Computed values

formula	system	theory	remark	⁷³Ge quadrupolar coupling constant [MHz]	EFG asymmetry parameter η	Voronoi atomic spin population ρ [electrons]	atomic s spin population ρs (PAW sphere) [electrons]	local p-channel spin population (PAW-sphere projection) [electrons]	Nd↑ − Nd↓ in the atom's PAW sphere [electrons]
α-quartz germanium dioxide	magnesium replacing germanium, charge +1, spin 3/2, about C2 symmetry, nucleus: Ge with 4 O at 1.72 to 1.82 Å, 1.82 Å from the atom with the most spin, mean of 2 alike	HSE	a lower, rearranged state exists; the ground state is unsure	-48.0	0.30	-0.012	-0.005	-0.014	0.001